Computed values

Co4MnFe3 (Im-3m) by DFT-HSE06 (remark: doubtful) → excess enthalpy over a mechanical mixture of Pm-3m CoFe and Pm-3m CoMn -44.09 meV atom⁻¹
Co2MnFe (P4/mmm) by PBEsol+SOC (remark: doubtful: it includes the strain energy of another functional's geometry) → excess enthalpy over a mechanical mixture of Pm-3m CoFe and Pm-3m CoMn -6.126 meV atom⁻¹
Co4Mn3Fe (Im-3m) by DFT-PBEsol → excess enthalpy over a mechanical mixture of Pm-3m CoFe and Pm-3m CoMn 1.683 meV atom⁻¹, Poisson's ratio (Hill) 0.281, isotropic aggregate V_P 6.633 km/s, transverse sound velocity v_t of the polycrystalline aggregate 3.662 km/s, Debye characteristic temperature from elastic data 544.5 K